crystal  symmetry  functional  single-crystal elastic constant C33 [GPa]  single-crystal elastic constant C44 [GPa]  Hill-averaged Poisson ratio  polycrystalline longitudinal elastic wave velocity vl [km s⁻¹]  polycrystalline transverse sound velocity [km s⁻¹]  elastic Debye temperature θD [K]
BaPt₃Ga₄ intermetallic  P4/mmm  HSE06  114.1  30.66  0.375  3.328  1.486  184.1